Calculated properties

| formula | symmetry | system | functional | remark | E_form [eV] |
|---|---|---|---|---|---|
| graphite (C) | P63/mmc | neutral F in an interstitial position, 36-site supercell, all Δμ = 0 relative to the elemental phases | DFT (LDA) | doubtful: it includes the strain energy of another functional's geometry | -0.1 |